With rVV10, we obtain for NbMoW2Se8 in Pmm2 a computed Eg of 0.00 eV.